Calculations on Si substituting for Sb in Mg6GaSb (space group Pmm2) (1 in 4) with PET-OMat-S (machine-learned potential) yield a substitution energy of 0.48 eV.